formula	symmetry	case	method	proportion of heat-carrying phonon scattering due to 4-phonon interactions at 300 K (Peierls-Boltzmann equation, HSE06 hybrid functional) [%]	phonon MFP at 50% of cumulative κL at 300 K from the HSE06 Boltzmann transport equation [nm]
InGd3O6	R-3	temperature: 300	HSE06	2.9	109.2
V2HfO6	Pmn2_1	temperature: 300	HSE06	5.9	16.9
V3Ca2O8	C2/m	temperature: 300	HSE06	5.5	26.8
ferrous pseudobrookite (FeTi2O5)	-	temperature: 300	HSE06	8.7	50.7